First-principles data

| Compound | Symmetry | Case | Functional | Remark | Result |
|---|---|---|---|---|---|
| Ni<sub>2</sub>Al<sub>3</sub> | No. 164 | cadmium impurity atoms dissolved, chemical-potential range limited by precipitation of the pure elements or by vacancies forming spontaneously, without other compounds as competing phases | r2SCAN | this method missed its lab check; this route is in doubt | equilibrium activation energy of diffusion by Ni vacancies, from its most stable site (Ni-rich) 6.48 eV; equilibrium activation energy of diffusion by Al vacancies, from its most stable site (Ni-rich) 2.91 eV; equilibrium activation energy of diffusion by Ni vacancies, from its most stable site (Al-rich) 2.75 eV; equilibrium activation energy of diffusion by Al vacancies, from its most stable site (Al-rich) 4.50 eV |
| 4H-SiC | No. 186 | complex formed by a vanadium atom occupying a Si lattice site and a C vacancy defect, 4H polytype, charge -2, spin 1/2, on the hexagonal site of C and the quasi-cubic site of Si, about Cs symmetry, nucleus: V with 3 C at 2.12 to 2.26 Å and 3 Si at 2.49 to 2.59 Å, part of the defect and with the most spin | HSE06 | - | net spin on the atom (in its Voronoi cell) 1.196 electrons; net s spin on the atom (in its PAW sphere) 0.010 electrons; net p spin on the atom (in its PAW sphere) 0.010 electrons; net d spin on the atom (in its PAW sphere) 1.115 electrons |
| Mo<sub>2</sub>C | No. 60 | Au atom occupying a Mo lattice site, chemical-potential range limited by precipitation of the pure elements or by vacancies forming spontaneously, without other compounds as competing phases | r2SCAN | not checked against measurements | solution energy (Mo-rich, Au from bulk Au) 2.91 eV; solution energy (C-rich, Au from bulk Au) 2.65 eV |
| amorphous In-Zn oxide (In:Zn = 1:5) | - | Zn atom (bonded to 4 O; to 5 O without the defect; 4.00 Å from the defect) at an O vacancy holding two H (charge 0; as two H on metals; the missing O was bonded to 4 Zn; nearest metals Zn at 1.7 Å, Zn at 2.0 Å, Zn at 2.1 Å, Zn at 2.6 Å and In at 3.1 Å) | r2SCAN | such values missed their lab check; a learned potential made the glass | quadrupole coupling C_Q of ⁶⁷Zn -10.0 MHz; field-gradient asymmetry η 0.66 |
| HfSiO4 | I41/amd | Al on Si's site next to La on Hf's site, charge -1, spin 1/2, about C1 symmetry | r²SCAN on HSE06 geometries | - | net spin on all the Al atoms -0.01 electrons; net spin on all the Hf atoms -0.02 electrons; net spin on all the La atoms 0.01 electrons; net spin on all the O atoms 1.02 electrons; net spin on all the Si atoms 0.00 electrons |
| ScAl7N8 | Cm | Pd on Al's site, an ordered alloy, on the 2a site with 4 N neighbours at a mean 1.91 Å | HSE06 | - | zero phonon line (hole capture at charge -2) 3.17 eV; relaxation energy (hole capture at charge -2) 0.59 eV; mean phonon energy (hole capture at charge -2) 68 meV; classical barrier to nonradiative capture (hole capture at charge -2) 2.86 eV; emission peak if radiative (hole capture at charge -2) 2.59 eV; emission width at 300 K (hole capture at charge -2) 0.50 eV |
| ruthenium (10-10) surface, bare before adsorption, with 13.1 × 10¹⁴ Cl atoms/cm² adsorbed | - | reaction HCl(g) → Cl(surface) + 1/2 H2(g), 0.92 nm² slab cell | r²SCAN+rVV10 | this method missed its lab check; a rebuilt layer, which a real surface needn't reach; r2SCAN+rVV10's magnetism here may be an artefact | mean reaction energy (from zero up to this coverage) -0.96 eV |
| monoclinic HfO<sub>2</sub> | No. 14 | Ni at an interstitial site, total spin moment of 1 μB in the -1 charge state and 0 μB in the -2 charge state | r2SCAN | one charge is never the lowest (negative U); one vibration describes it poorly; the host also self-traps holes; from an extrapolated curve; such barriers missed their lab check, and real ones can be far lower | Marcus capture barrier (hole capture at charge -2) 1.44 eV |